| formula | symmetry | system | theory | remark | result |
|---|---|---|---|---|---|
| HfTa4C3N | Cm | -0.5% uniaxial strain along [100] | MVS | - | density of states within about 0.2 eV of the Fermi level 0.402 states/eV per atom |
| ZrAgZn6 | P4/mmm | - | r²SCAN-L | - | density of states within about 0.2 eV of the Fermi level 0.296 states/eV per atom |
| Mg3TiRh4 | P4/mmm | +3.6% uniaxial strain along [001] | r²SCAN-L | - | density of states within about 0.2 eV of the Fermi level 0.395 states/eV per atom; uniaxial stress, positive in tension 4.579 GPa |
| CoMgGe | P4/nmm | - | vdW-DF2 | - | density of states within about 0.2 eV of the Fermi level 0.586 states/eV per atom |
| Hf2Ta3Bi4 | Cm | on the lattice of Hf2Ta3Sb4 | DFT (r2SCAN) | - | density of states within about 0.2 eV of the Fermi level 0.542 states/eV per atom |
| Ni2ZrTi | C2/m | at 7.5 GPa | DFT (PBEsol) | - | density of states within about 0.2 eV of the Fermi level 0.674 states/eV per atom |
| TiAuAl | P6_3/mmc | -0.75% biaxial strain in the (10-10) plane | DFT (r2SCAN) | - | density of states within about 0.2 eV of the Fermi level 0.850 states/eV per atom; energy relative to the unstrained cell 1.311 meV/atom; mean in-plane stress, positive in tension -1.842 GPa |
| FePtNiCu | I-4m2 | on the lattice of FePtPdCu | DFT (PBEsol) | - | density of states within about 0.2 eV of the Fermi level 0.511 states/eV per atom; mean Fermi velocity 4.513 10⁵ m/s; spin polarisation near the Fermi level -44.23 %; largest spin moment on one atom 3.071 μB; magnetocrystalline anisotropy per volume (positive for an easy axis) 0.602 MJ/m³; orbital moment of the most magnetic element 0.083 μB |
| HfRu2Cu | P4/mmm | at 8 GPa | rMGGAC | doubtful: the run may have ended in a false, metastable or unconverged electronic or spin state | density of states within about 0.2 eV of the Fermi level 0.977 states/eV per atom; mean Fermi velocity 3.810 10⁵ m/s |
| CsCoS2 | Immm | -2.25% biaxial strain in the (100) plane | DFT (PBEsol) | - | density of states within about 0.2 eV of the Fermi level 0.712 states/eV per atom; spin polarisation near the Fermi level -32.59 %; largest spin moment on one atom 0.470 μB; energy relative to the unstrained cell 4.204 meV/atom; mean in-plane stress, positive in tension -1.058 GPa |
| MoPd | R-3m | - | DFT (PBEsol) | - | density of states within about 0.2 eV of the Fermi level 1.041 states/eV per atom; mean Fermi velocity 5.347 10⁵ m/s; energy relative to the Pmma structure 122.3 meV/atom |
| Ba6MgPbO2 | Fm-3m | -1% biaxial strain in the (001) plane | DFT (r2SCAN) | - | density of states within about 0.2 eV of the Fermi level 0.865 states/eV per atom; energy relative to the unstrained cell 1.038 meV/atom; mean in-plane stress, positive in tension -0.547 GPa |
| V2B | I4/mcm | at 5 GPa | DFT-LDA | - | density of states within about 0.2 eV of the Fermi level 0.596 states/eV per atom |
| HfZrSe2Te2 | C2/m | - | DFT-LDA | - | density of states within about 0.2 eV of the Fermi level 0.188 states/eV per atom |
| Eu4Sb2O | I4/mmm | - | TASK | - | density of states within about 0.2 eV of the Fermi level 0.170 states/eV per atom; spin polarisation near the Fermi level 100 %; largest spin moment on one atom 6.628 μB |
| TaRuCo2 | I4/mmm | -0.8% biaxial strain in the (001) plane | mBEEF | - | density of states within about 0.2 eV of the Fermi level 0.682 states/eV per atom; mean Fermi velocity 3.477 10⁵ m/s |
| Ca5Pb4Al | P4/mmm | - | DFT (PBEsol) | - | density of states within about 0.2 eV of the Fermi level 0.395 states/eV per atom |
| FeNi2Ga | P4/mmm | - | DFT (r2SCAN) | - | density of states within about 0.2 eV of the Fermi level 0.491 states/eV per atom; mean Fermi velocity 4.030 10⁵ m/s; spin polarisation near the Fermi level -27.57 %; largest spin moment on one atom 2.983 μB |
| Zr2Te | Cmcm | +3% biaxial strain in the (010) plane, other dimensions held | DFT (r2SCAN) | - | density of states within about 0.2 eV of the Fermi level 0.633 states/eV per atom; energy relative to the unstrained cell 27.89 meV/atom; mean in-plane stress, positive in tension 6.182 GPa |
| SnCuO2 | P21/m | - | DFT (r2SCAN) | - | density of states within about 0.2 eV of the Fermi level 0.437 states/eV per atom |
| V2CO | P6_3/mmc | - | DFT (r2SCAN) | - | density of states within about 0.2 eV of the Fermi level 0.557 states/eV per atom; shear modulus (Hill average) 113.0 GPa; Young's modulus (Hill average) 297.6 GPa; elastic constant C11 430.3 GPa; elastic constant C12 195.8 GPa; elastic constant C13 179.4 GPa |
| Ag8Ni | I4/mmm | +3% biaxial strain in the (001) plane | MVS | doubtful | density of states within about 0.2 eV of the Fermi level 0.326 states/eV per atom |
| ZrCoAs | P4/nmm | - | hybrid DFT (HSE06) | - | density of states within about 0.2 eV of the Fermi level 0.308 states/eV per atom |
| Ge4SiC | P3m1 | at 15 GPa | GFN1-xTB (tight binding) | - | density of states within about 0.2 eV of the Fermi level 0.163 states/eV per atom |
| V2ZrCo3 | P4/mmm | - | hybrid DFT (HSE06) | - | density of states within about 0.2 eV of the Fermi level 0.365 states/eV per atom; spin polarisation near the Fermi level 24.90 %; largest spin moment on one atom 1.820 μB |
| CaPt2ZnGa | P4/nmm | - | r²SCAN+D3(BJ) | - | density of states within about 0.2 eV of the Fermi level 0.347 states/eV per atom |
| HfAu4Zn | C2/m | - | hybrid DFT (HSE06) | - | density of states within about 0.2 eV of the Fermi level 0.254 states/eV per atom |
| CrAs2Se6 | R3 | +1.6% biaxial strain in the (0001) plane | rev-vdW-DF2 | - | density of states within about 0.2 eV of the Fermi level 0.473 states/eV per atom; spin polarisation near the Fermi level 84.91 %; largest spin moment on one atom 2.410 μB; energy relative to the unstrained cell 1.785 meV/atom; mean in-plane stress, positive in tension 0.777 GPa |
| PdAuAg2Sn6 | P2 | -0.8% uniaxial strain along [100] | DFT-LDA | - | density of states within about 0.2 eV of the Fermi level 0.397 states/eV per atom |
| VCu3 | P6_3/mmc | - | SOGGA11 | not the ground state | density of states within about 0.2 eV of the Fermi level 1.012 states/eV per atom; spin polarisation near the Fermi level 10.54 %; largest spin moment on one atom 1.314 μB; energy relative to the Fm-3m structure 34.60 meV/atom |
| L12 TiPd3 | - | -1.2% uniaxial strain along [111] | hybrid DFT (HSE06) | - | density of states within about 0.2 eV of the Fermi level 0.246 states/eV per atom; mean Fermi velocity 4.085 10⁵ m/s; energy relative to the unstrained cell 2.379 meV/atom; uniaxial stress, positive in tension -3.568 GPa |
| vanadium(III) fluoride | Pm-3m | - | DFT (PBEsol) | - | density of states within about 0.2 eV of the Fermi level 0.719 states/eV per atom; mean Fermi velocity 1.979 10⁵ m/s; spin polarisation near the Fermi level 100 %; shear modulus (Hill average) 49.87 GPa; Young's modulus (Hill average) 131.4 GPa; elastic constant C11 284.9 GPa |